Calculated properties

| crystal | symmetry | case | functional | result |
|---|---|---|---|---|
| CsBaSb | P63/mmc | 121Sb Mössbauer spectrum | r²SCAN+rVV10 | isomer shift against InSb (Sb) 1.22 mm/s; quadrupole coupling (Sb) -0.52 mm/s; field gradient Vzz (Sb) 1.18 ×10²¹ V/m²; field gradient's asymmetry (Sb) 0.00 |
| NiVO3 | P-1 | - | r²SCAN+U | mean Bader charge (Ni) 1.37 e; mean Bader charge (V) 2.19 e; mean Bader charge (O) -1.18 e |
| KBeAmF6 | P21/m | - | DFT-r2SCAN | sizes of spin moments (with spin-orbit coupling, Am) 5.29 μB |
| Cu3Cr4S8 | R3m | - | DFT-r2SCAN | magnetisation 0.50 T; spin polarisation at Fermi level 85 % |
| double perovskite Ba2InSbO6 | - | - | DFT-r2SCAN | elastic constant (C11) 266 GPa; elastic constant (C12) 91.3 GPa; elastic constant (C44) 92.0 GPa |
| CaY3Cu4 | R-3m | - | DFT-r2SCAN | colour CIELAB (L*) 68; colour CIELAB (a*) 4; colour CIELAB (b*) 9; colour CIELAB (C*) 9 |
| Zr2Ti5Co2Rh | P4/mbm | - | DFT-r2SCAN | plasma frequency 2.42 eV; rms Fermi velocity 1.96 ×10⁵ m/s; resistivity times mean free path 18.7 ×10⁻¹⁶ Ω m²; lowest plasma frequency 1.87 eV; highest plasma frequency 3.25 eV; resistivity times mean free path along best axis 11.3 ×10⁻¹⁶ Ω m² |
| YIn4I7 | C2/m | - | r²SCAN+rVV10 | nearest neighbours (Y–I) 2.92 Å; nearest neighbours (In–I) 3.10 Å |
| Y2Pt4Zn3Ga | P-4m2 | - | DFT-r2SCAN | states at the Fermi level 0.46 per eV per atom |
| Y2Pt2Al | C2/c | - | DFT-r2SCAN | field gradient Vzz (Y) 5.42 ×10²¹ V/m²; field gradient's asymmetry (Y) 0.71; field gradient Vzz (Al) -1.64 ×10²¹ V/m²; field gradient's asymmetry (Al) 0.36; quadrupole coupling size (Al) 5.83 MHz; highest NQR line (Al) 1.71 MHz |
| half-Heusler VCoSb | - | - | DFT-r2SCAN | density 7.84 g/cm³ |
| Li2Tl2US4 | C2/m | - | DFT-r2SCAN | effective density of valence states at 300 K 8.7e+19 per cm³; distance to the next valence band of its spin 0.44 eV; distance to the valence top of the other spin 1.29 eV |